Calculated properties

Q: What does r2SCAN+rVV10 give for polar orthorhombic (Pca21) Hf0.5Zr0.5O2 with Sc on 3.12% of the cation sites and H on 1.56% of the anion sites (stress-free, one quasi-random Zr16Hf15ScO63H cell, single domain, axis 1 the long one and 3 along the polarization as counted from fluorite) (remark: not checked against measurements)?
A: The stiffness coefficient C44 is 91 GPa, the stiffness coefficient C55 is 93 GPa and the stiffness coefficient C66 is 130 GPa.

Task: estimate the r2SCAN result for cleavage on the (10-10) plane of BeO (space group P6<sub>3</sub>mc) (WZ, layer spacing at cut 1.56 Å, both faces Be–O terminated).
Answer: unrelaxed E<sub>sep</sub> (opening δ = 1.05 Å) 3.318 J/m², unrelaxed E<sub>sep</sub> (opening δ = 1.4 Å) 3.942 J/m², unrelaxed E<sub>sep</sub> (opening δ = 1.9 Å) 4.426 J/m², unrelaxed E<sub>sep</sub> (opening δ = 2.6 Å) 4.709 J/m², unrelaxed E<sub>sep</sub> (opening δ = 3.6 Å) 4.825 J/m² and decohesion energy for complete rigid separation 4.852 J/m²

Q: What does HSE06 on r2SCAN geometries give for a Zn atom (bonded to 4 O; 3.04 Å from the defect) at an O vacancy with one H 3.5 Å away (charge -1; as H on metal; the missing O was bonded to 1 In and 3 Zn; the metals nearest to the vacant site are In at 1.6 Å, Zn at 1.9 Å, Zn at 2.6 Å, Zn at 2.6 Å and Zn at 3.0 Å) in amorphous In-Zn oxide (In:Zn = 1:5) (remark: such values missed their lab check; a learned potential made the glass; metals trap two of the electrons, and in HSE06 such forms are almost never as stable as charge +1; includes a lasting rearrangement of the glass)?
A: The QCC C_Q for Zn-67 is 25.9 MHz.

Q: What does r2SCAN give for an In atom (bonded to 6 O; 3.93 Å from the defect) at an O vacancy holding one H (charge -1; as H on metal; the missing O was bonded to 4 In; nearest metals In at 1.7 Å, In at 2.3 Å, In at 2.4 Å, In at 2.7 Å and In at 3.2 Å) in a-InGaO (In:Ga = 3:1) (remark: such values missed their lab check, which had only other elements; a learned potential made the glass; it may ionize in a larger cell; metals trap two of the electrons, and in HSE06 such forms are almost never as stable as charge +1)?
A: The ¹¹⁵In NMR quadrupolar coupling parameter C_Q is -135 MHz and the EFG tensor asymmetry is 0.34.

Q: What does HISS give for the C vacancy (V_C) near the SiO<sub>2</sub>/4H-SiC(1-100) interface (4H-SiC side of interface 1, depth 2.0 Å, site with 4 Si neighbors) (remark: one site in one model; the defect moves or rebonds away from this site; the same calculation in HSE06 missed its lab check)?
A: The Fermi level above the 4H-SiC VBM at which charge states +1 and 0 have equal formation energy is 2.51 eV.

Task: estimate the harmonic transition-state theory on RPBE//rev-vdW-DF2 result for Ru(cyclo[C(CHCH<sub>3</sub>)CHCHCHCHCH])(chd)* dissociation on Ru(0001) (forming Ru(chd)* + cyclo[C(CHCH<sub>3</sub>)CHCHCHCHCH]*) (chd: 1,3-cyclohexadiene) (remark: an adsorbate's ring lies on the surface, and has nearly left its metal; the barrier may be too low, as DFT didn't follow the whole path).
Answer: log10 k<sub>fwd</sub> (s⁻¹) at 200 °C 8.6, log10 k<sub>fwd</sub> (s⁻¹) at 300 °C 9.3 and log10 k<sub>fwd</sub> (s⁻¹) at 400 °C 9.8

Task: estimate the BEEF-vdW on rescaled rev-vdW-DF2 geometries result for a single S_Si substitution 5.1 Å below the Si-terminated (021) surface of C49-TiSi<sub>2</sub> (a<c<b cell choice) (remark: the same calculation in rev-vdW-DF2 missed its lab check on pure metals; the real surface would probably be partly covered by its own adatoms).
Answer: substitution energy of S for Si (S referenced to gas-phase H<sub>2</sub>S minus H<sub>2</sub>, Si to solid Si) 0.69 eV

Task: estimate the ωB97X-D3(BJ) result for the saddle point for the gas-phase Al(C<sub>2</sub>H<sub>5</sub>)(CH<sub>3</sub>O)<sub>2</sub> + CH<sub>3</sub>OH → Al(CH<sub>3</sub>O)<sub>3</sub> + C<sub>2</sub>H<sub>6</sub> protonolysis reaction (along the singlet reaction coordinate).
Answer: H-C distance (forming bond) 1.49 angstrom and Mayer bond order (MBO) of the H–C bond being formed 0.35

Task: estimate the DD-PBE0 on HSE06 geometries result for Se on O's site in monoclinic ZrO2 (space group P21/c) (charge +3, spin 1/2, on the O site with 3 Zr at a mean 2.09 Å, about C1 symmetry, nucleus: Zr with 6 O at 2.03 to 2.33 Å and 1 Se at 2.98 Å, 2.98 Å from the atom with the most spin) (remark: this charge is never the stable one).
Answer: quadrupolar coupling constant of ⁹¹Zr -55.3 MHz and Voronoi spin population of the atom 0.046 electrons

Q: What does HSE06 give for a Ru-for-Zr substitution (RuZr) in Pb<sub>2</sub>ZrTiO<sub>6</sub> (space group R3m) (remark: a charge may not be stable)?
A: The highest stable charge state is 3 e.

Task: estimate the ωB97M-V/SMD//B3LYP-D4 result for the second intermediate along the aqueous H<sub>2</sub>O<sub>2</sub> oxidation pathway of the Ge-Si bond in Ge(SiH<sub>3</sub>)(OH)<sub>2</sub>-SiH<sub>3</sub>, a model cluster for SiGe (no further explicit waters, etchant at 1 mol/L, multistep oxidation; at this point: with the bond whole).
Answer: Wiberg bond order between the central Ge and the leaving Si 0.83, intrinsic atomic orbital (IAO) charge on the Ge center 0.74 e and IAO-derived partial atomic charge on the Si being displaced 0.64 e

Q: What does HISS give for one H atom captured in an O vacancy in a-InHfZnO_x (In:Hf:Zn = 3:1:2) (remark: a learned potential made the glass; not checked against measurements)?
A: The σ(E<sub>m</sub>,min) over sites, metal-bound H → OH, q = +1 is 0.33 eV and the site-to-site variation (standard deviation) of the lowest single-step migration energy, H moving among metals at charge +1 is 0.59 eV.

Q: What does r2SCAN+rVV10 give for an antiparallel bilayer of GaSe-type AlSe on SnS2 in AbC BaaB stacking (sites lettered from the bottom, anions in capitals, strained to a common lattice) (remark: not checked against measurements)?
A: The valence band edge E<sub>v</sub> relative to the upper vacuum level (at fractional position 0.34 along the line from Γ to K) is -6.064 eV, the VBM weight on layer 1 from the bottom is 6 %, the VBM weight on layer 2 from the bottom is 94 %, the CBM energy at the M point referenced to the top-surface vacuum level is -5.210 eV, the proportion of the conduction-band-edge state localised in layer 1 from the bottom is 99 % and the proportion of the conduction-band-edge state localised in layer 2 from the bottom is 1 %.

Q: What does HSE06 on r2SCAN geometries give for a Zn atom (bonded to 3 O; to 4 O without the defect; 2.83 Å from the defect) at an O vacancy holding one H (charge +1; as H on metal; the missing O was bonded to 1 Ga and 3 Zn; nearest metals Ga at 1.8 Å, Zn at 2.1 Å, Zn at 2.6 Å, Zn at 2.8 Å and Ga at 3.2 Å) in a-GaZnO (Ga:Zn = 1:5) (remark: such values missed their lab check; a learned potential made the glass)?
A: The QCC C_Q for Zn-67 is 59.9 MHz.

Task: estimate the TASK result for V_O near the a-La<sub>2</sub>O<sub>3</sub>/a-HfO<sub>2</sub> interface (4-coordinated site (all La) in amorphous La<sub>2</sub>O<sub>3</sub>, 5.7 Å away from interface 1) (remark: one site in one model; a nearby site is lower; a lower state of another sort isn't counted; not converged with the cell's size; the same calculation in HSE06 missed its lab check).
Answer: effective correlation energy U_eff at charge state 0 -0.13 eV

Task: estimate the harmonic transition-state theory on rev-vdW-DF2 result for the reaction CHC* → CH* + C* on Al/Cu-terminated η2-CuAl(001) (axes b < c < a) (remark: this method missed its lab check on barriers; the surface itself rearranges).
Answer: log10 k<sub>fwd</sub> (s⁻¹) at 200 °C -6.2, log10 k<sub>fwd</sub> (s⁻¹) at 300 °C -3.0, log10 k<sub>fwd</sub> (s⁻¹) at 400 °C -0.8 and log10 of the backward rate constant in site⁻¹ s⁻¹ at 300 °C and unit coverages -0.7

Q: What does r2SCAN+rVV10 give for W(NtBu)2(NMe2)2 adsorbed on bare Cu2O(111) (coverage 0.81 per nm², intact)?
A: The deformation energy of the surface is 1.19 eV, the E<sub>def</sub>(adsorbate) is 2.45 eV, the ΔE<sub>int</sub> of the deformed adsorbate and slab is -7.11 eV and the E<sub>ads</sub>,nl (nonlocal dispersion part of the adsorption energy) is -1.24 eV.

Q: What does LAK on r2SCAN geometries give for an In atom (bonded to 6 O; 3.07 Å from the defect) at interstitial H (charge -1; as H on metal; nearest metals Ga at 1.6 Å, In at 2.6 Å, Ga at 2.7 Å, Zn at 2.7 Å and Ga at 2.8 Å) in amorphous In-Ga-Zn oxide (In:Ga:Zn = 2:1:1) (remark: such values missed their lab check, which had only other elements; a learned potential made the glass; usually not the lowest form at this charge)?
A: The ¹¹⁵In NMR quadrupolar coupling parameter C_Q is 96 MHz.

Q: What does r2SCAN give for the Zr–H complex (Zr<sub>La</sub>–H<sub>i</sub>) in A-type La<sub>2</sub>O<sub>3</sub> (charge state +2, C1 symmetry) (remark: the structure may be metastable in r2SCAN; further local modes may be missing)?
A: The d(H–O) at the defect is 0.988 angstrom, the H···A distance (A = nearest acceptor faced by the defect H, here O) is 1.682 angstrom and the total spin moment m<sub>spin</sub> is 0 Bohr magnetons.

Task: estimate the r2SCAN result for S on Si's site at the 90° Shockley partial in Si (space group Fd-3m) (Burgers vector 1/6⟨112⟩, line along ⟨110⟩, glide plane (111), core structure: glide set, with the single-period reconstruction, one defect per 15.4 Å of line).
Answer: d<sub>NN</sub>(S), bulk, q = +1 2.44 angstrom, Lowdin charge of S, bulk defect in charge state +1 -0.08 e and m<sub>Hirshfeld</sub>(S) in the bulk, q = +1 0.06 Bohr magnetons

Task: estimate the transition-state theory on ωB97M-V//r2SCAN+rVV10 result for the reaction O-V(NMe2)3* → O-V(NMe2)(NMeCH2)* + HNMe2 (hydrogen transfer between ligands; following O-H* + V(NMe2)4 → O-V(NMe2)3* + HNMe2; the grafted V is bonded to one O of the surface) on α-cristobalite SiO<sub>2</sub>(101) with single silanols (one OH per surface Si) at 4.9 per nm² (slab model with a 1.63 nm² lateral cell) (remark: not checked against measurements; the reference surface isn't in its lowest form).
Answer: log10 k (s⁻¹) for barrier crossing from the initial state of the path, 100 °C -10.0, log10 k (s⁻¹) for barrier crossing from the initial state of the path, 200 °C -5.3, log10 k (s⁻¹) for barrier crossing from the initial state of the path, 300 °C -2.1 and log10 k (s⁻¹) for barrier crossing from the initial state of the path, 400 °C 0.1

Task: estimate the HSE06 on r2SCAN geometries result for a Ga atom (bonded to 4 O; 2.36 Å from the defect) at an O vacancy holding one H (charge +1; as H on metal; the missing O was bonded to 2 Ga and 1 Zn; nearest metals Zn at 1.9 Å, Ga at 2.0 Å, Ga at 2.4 Å, Zn at 3.2 Å and Ga at 3.3 Å) in a-GaZnO (Ga:Zn = 1:2) (remark: such values missed their lab check; a learned potential made the glass).
Answer: ⁷¹Ga C_Q 25.1 MHz

Q: What does r2SCAN give for Sn on C's site at the Lomer edge dislocation in C (space group Fd-3m) (Burgers vector 1/2⟨110⟩, line along ⟨110⟩, glide plane (001), core structure: 5/7 ring, one defect per 10.1 Å of line) (remark: this method missed its lab check in Si; the crystal between the cell's cores is strongly sheared)?
A: The defect–dislocation binding energy for q = 0, positive for attraction is 8.83 eV.

Q: What does r2SCAN+rVV10 give for initially bare bixbyite In2O3(111), after adsorbing 5.1 HBr per nm² (1.78 nm² cell) (remark: a rebuilt layer, which a real surface needn't reach)?
A: The n<sub>bb</sub>,broken per simulation cell is 10.